Crystal & Symmetry & Case & Theory & Remark & Result \\
\hline
La$_2$Rh$_3$Zn (10$\bar{1}$0) surface & P6$_3$/mmc & 4.8 Å slab & r²SCAN & - & N(E) within ~0.2 eV of E$_F$ 0.968 states/eV per atom \\
SrLaAgIn & F-43m & - & vdW-DF & - & N(E) within ~0.2 eV of E$_F$ 0.753 states/eV per atom; Fermi-surface average of v$_F$ 4.045 10⁵ m/s \\
Ti$_2$IrSi$_2$ & P4/mbm & - & N12 & - & N(E) within ~0.2 eV of E$_F$ 0.561 states/eV per atom \\
GeBiTe3 & P21/m & sheet, 1 layer & r²SCAN & doubtful & N(E) within ~0.2 eV of E$_F$ 0.419 states/eV per atom \\
Ta$_4$Co$_5$ (1 0 0) surface & I4/mmm & 8.0 Å slab & GGA-PBEsol & - & N(E) within ~0.2 eV of E$_F$ 1.006 states/eV per atom \\
ScPdAu$_4$ (0 1 0) surface & C2/m & 12.9 Å slab & GGA-PBEsol & - & N(E) within ~0.2 eV of E$_F$ 0.445 states/eV per atom \\
ZrIn$_2$ (0 0 1) surface & I4$_1$/amd & 13.6 Å slab & GGA-PBEsol & - & N(E) within ~0.2 eV of E$_F$ 0.402 states/eV per atom \\
TaV$_3$Ga$_2$C$_2$ & P3m1 & - & r²SCAN & - & N(E) within ~0.2 eV of E$_F$ 0.544 states/eV per atom \\